tetragonal Ti6Fe2CoIr3 (space group I4mm) by GGA-PBEsol -> density of states within about 0.4 eV of the Fermi level 0.894 states/eV per atom, spin polarisation near the Fermi level -0.54 %, largest spin moment on one atom 0.784 μB, energy of mixing from Ti3FeIr2 and Ti3FeCo2 in the P4/mmm structure 0.781 meV/atom
hexagonal YNiP (space group P63/mmc), point defect V_P^0, 36-atom host supercell by N12 -> density of states within about 0.4 eV of the Fermi level 0.501 states/eV per atom
monoclinic Ti2CrTa3C6 (space group C2/m) by r²SCAN -> density of states within about 0.4 eV of the Fermi level 0.266 states/eV per atom, spin polarisation near the Fermi level 2.11 %, largest spin moment on one atom 2.298 μB
tetragonal Au5AgGa (space group P4/mmm) by r²SCAN -> density of states within about 0.4 eV of the Fermi level 0.280 states/eV per atom
hexagonal MgPd3Au3 (space group P63/m), point defect Cu_Pd, 1/12 substitution by GGA-PBEsol -> density of states within about 0.4 eV of the Fermi level 0.346 states/eV per atom
FePd6In (space group P4/mmm), Zn substituting for In, 1 in 4 by GGA-PBEsol -> density of states within about 0.4 eV of the Fermi level 0.810 states/eV per atom, spin polarisation near the Fermi level -13.90 %, net spin moment of the cell 16.79 μB, largest spin moment on one atom 3.283 μB
SrCo3B2 (space group P6/mmm) by GGA-PBEsol -> density of states within about 0.4 eV of the Fermi level 0.522 states/eV per atom
tetragonal Y5Sc3 (space group P4mm), point defect V_Sc^0 (next to 6 Sc and 6 Y), 32-atom host supercell by HSE -> density of states within about 0.4 eV of the Fermi level 1.409 states/eV per atom
orthorhombic La4Ti2Zn2BiAs3O4 (space group Fmm2) by HSEsol -> density of states within about 0.4 eV of the Fermi level 0.346 states/eV per atom
monoclinic Y3Cu2Ga9 (space group C2/m), point defect Al_Ga (6-fold site), 1/18 substitution by HSE (remark: doubtful: the cells may differ in a second way, such as a distortion that only some of them made, so their differences needn't come from the stated change) -> density of states within about 0.4 eV of the Fermi level 0.279 states/eV per atom
orthorhombic Cu4ZnAl3 (space group Pmma) by HSE03 -> density of states within about 0.4 eV of the Fermi level 0.172 states/eV per atom
trigonal SnPt4Se10 (space group P-3m1), point defect S_Se (site 5 of 5), x_S = 10% by HSE06+D3(BJ) -> density of states within about 0.4 eV of the Fermi level 0.129 states/eV per atom
tetragonal HfCoIn5 (space group P4/mmm), point defect Co_In^0 (12-fold site), 28-atom host supercell by GGA-PBEsol -> density of states within about 0.4 eV of the Fermi level 0.469 states/eV per atom, spin polarisation near the Fermi level -4.17 %, net spin moment of the cell 0.286 μB, largest spin moment on one atom 0.473 μB
monoclinic TaW3S7Se (space group Pm), point defect Cu_i^0, 24-atom host supercell by HSE06+D3(BJ) -> density of states within about 0.4 eV of the Fermi level 0.101 states/eV per atom
tetragonal RhCu2In (space group P4/mmm), point defect Co_Rh, 1/8 substitution by r²SCAN -> density of states within about 0.4 eV of the Fermi level 0.313 states/eV per atom
Ca3Ag2Al9 (space group C2/m), neutral N interstitial, 28-atom cell by optB88-vdW -> density of states within about 0.4 eV of the Fermi level 0.271 states/eV per atom
tetragonal ordered ZrPdAgIn0.5Al0.5 (space group P-4m2), point defect V_Ag^0, 32-atom host supercell by HSE -> density of states within about 0.4 eV of the Fermi level 0.363 states/eV per atom
rhombohedral Sc8Bi3AsTe4 (space group R-3m), point defect P_Te (site 1 of 2), 1/8 substitution by r2SCAN+SOC -> density of states within about 0.4 eV of the Fermi level 0.519 states/eV per atom
orthorhombic In5Ga2Sb7 (space group F222), point defect Cd_In (site 2 of 3), x_Cd = 20% by LDA -> density of states within about 0.4 eV of the Fermi level 0.428 states/eV per atom
tetragonal RuPtNi2Al4 (space group P4/mmm), point defect Au_Ni (site 1 of 2), 1/8 substitution by HSE -> density of states within about 0.4 eV of the Fermi level 0.286 states/eV per atom
triclinic MoReSn2S8 (space group P1), point defect Ge_Sn (site 1 of 2), 1/6 substitution by r²SCAN -> density of states within about 0.4 eV of the Fermi level 0.274 states/eV per atom
monoclinic InB5P3As3 (space group Cm), point defect V_B^0 (site 2 of 5), 36-atom host supercell by HSE -> density of states within about 0.4 eV of the Fermi level 0.073 states/eV per atom
tetragonal Pd2CuIn (space group I4/mmm), point defect Cu_In^0, 32-atom host supercell by HLE17 (remark: doubtful: the k-mesh, or the interpolation on it, may be too coarse) -> density of states within about 0.4 eV of the Fermi level 0.248 states/eV per atom
cubic HfFe5 (space group F-43m), point defect C_i^0, 24-atom host supercell by GGA-PBEsol -> density of states within about 0.4 eV of the Fermi level 0.995 states/eV per atom, spin polarisation near the Fermi level -24.88 %, net spin moment of the cell 36.66 μB, largest spin moment on one atom 2.799 μB
tetragonal HfFeGe (space group P4/nmm) by LAK (remark: doubtful: the average over energy may be far from the value at the Fermi level itself, and can even change the other way) -> density of states within about 0.4 eV of the Fermi level 0.572 states/eV per atom
NiAs-type SnCu (space group P63/mmc), Pt substituting for Sn, 1 in 16 by HSE -> density of states within about 0.4 eV of the Fermi level 0.296 states/eV per atom
tetragonal HfPt6Ga (space group P4/mmm), point defect Ga_Pt^0 (next to 4 Hf and 8 Pt), 32-atom host supercell by GGA-PBEsol -> density of states within about 0.4 eV of the Fermi level 0.309 states/eV per atom
rhombohedral Ni3AuBi8 (space group R-3) by r²SCAN -> density of states within about 0.4 eV of the Fermi level 0.456 states/eV per atom
Ti2NbGe2 (space group P4/mbm), neutral Ge vacancy, 40-atom cell by r²SCAN -> density of states within about 0.4 eV of the Fermi level 0.590 states/eV per atom
tetragonal NbRuPt2 (space group P4/mmm), point defect Cu_Pt, x_Cu = 25% by LDA -> density of states within about 0.4 eV of the Fermi level 0.428 states/eV per atom
orthorhombic Sc2ZrCoCu2Al3 (space group Amm2), point defect V_Sc^0, 36-atom host supercell by r²SCAN -> density of states within about 0.4 eV of the Fermi level 0.779 states/eV per atom
orthorhombic Hf2TaMoSi2 (space group Pmc21), point defect Nb_Ta, 1/4 substitution by GGA-PBEsol -> density of states within about 0.4 eV of the Fermi level 0.312 states/eV per atom